Computed values

Calculations on the reaction [Ge(OH)₆]²⁻ + HF ⇌ [GeF(OH)₅]²⁻ + H₂O in aqueous solution with ωB97M-V/SMD//B3LYP-D4 with 12 explicit outer waters (remark: not checked against measurements, and ωB97M-V/SMD's mean absolute error on binding constants is 1.8 log units) yield a log10 equilibrium constant (25 °C) of 6.1 and a standard-state reaction Gibbs free energy (25 °C) of -34.8 kJ mol⁻¹. Calculations on a C atom (in C5H2F6O2; bonded to 3 F and C; one of 2 alike) of reacted hexafluoroacetylacetone (enol) (turned into C6H5F6O2 (with CH3 from the slab, on Si)) on amorphous SiO2 with 4.1 Si-CH3 per nm² (coverage 0.69 per nm²) with PBEsol ΔSCF on r2SCAN+rVV10 geometries (remark: its lab check passed, but had no case like this; one small patch, and a learned potential made the glass; other products may be lower) yield a C 1s core ionization energy (relative to the vacuum level of the surface with no adsorbate, calibrated using one experimental peak) of 297.13 eV. Calculations on the gas-phase reaction Zr(OiPr)4 + HF → ZrF(OiPr)3 + iPrOH with ωB97M-V//PBE0-D3(BJ) (remark: not checked against measurements; the reactants first form a complex; the barrier from the reactants' complex may be much higher) yield an apparent enthalpy barrier of the single step at 298 K, relative to infinitely separated reactants of -47.0 kJ mol⁻¹, a Gibbs free energy of activation at 298 K and 1 bar (one step, relative to separated reactants) of 3 kJ mol⁻¹, a Gibbs free energy of activation at 500 K and 1 bar (one step, relative to separated reactants) of 37 kJ mol⁻¹ and a Gibbs free energy of activation at 700 K and 1 bar (one step, relative to separated reactants) of 72 kJ mol⁻¹. With r2SCAN+rVV10, we obtain for one He atom in amorphous-phase ZrSiO₄ (passing through a ring of 3 Zr, 4 Si and 7 O at one periodic cell's bottleneck, centred 1.59 Å from the nearest atom of the undisturbed structure, closest contact 2.08 Å between He of the gas and O of the glass) (remark: this method missed its lab check on average over such films; a learned potential made the glass) an energy barrier for permeation from the gas phase to the highest saddle point on the most favourable path through the glass of 0.90 eV, a diffusion energy barrier ΔE_diff (top of the easiest pathway through the glass, with the lowest-energy site as zero) of 0.94 eV and a zero-point contribution to the permeation barrier of 0.06 eV.